Crystal  Space group  System  Theory  Remark  Result
ZnFr4P2  No. 166  neutral phosphorus-on-zinc antisite defect, 28 atoms/cell  r²SCAN+D3(BJ)  doubtful: the moment doesn't fit the electron count, so bands are partly filled on this k-mesh  net spin moment of the cell 2.75 μB; largest spin moment on one atom 0.486 μB
MgYAuAg  -  (110) film, about 7 Å thick, with Hg for the outermost Ag  DFT (PBEsol)  -  mean distance to the nearest neighbour 2.860 Å; height between the outermost atoms 5.492 Å; distance from a replaced site to the nearest atom of the rest of the film 2.935 Å